SiO2 [P41212], α-cristobalite structure, in shear on (011) along [100], other stresses relaxed / HSE06 on r²SCAN geometries (remark: past the first instability in r2SCAN; on a coarse k-mesh that may miss the band edges) / band gap at the r2SCAN maximum stress 5.00 eV
wurtzite aluminum nitride, S_N-Be_Al pair, charge +1, spin 1/2, about Cs symmetry, nucleus: S with 1 Be at 2.04 Å and 3 Al at 2.21 to 2.30 Å, part of the defect, 3.11 Å from the atom with the most spin / HSE06 (remark: the isotropic part lacks core polarization) / ³³S A-tensor eigenvalue with the smallest absolute value 3.72 MHz / ³³S principal hyperfine coupling constant of intermediate magnitude 3.80 MHz / ³³S principal hyperfine coupling constant of largest magnitude 16.4 MHz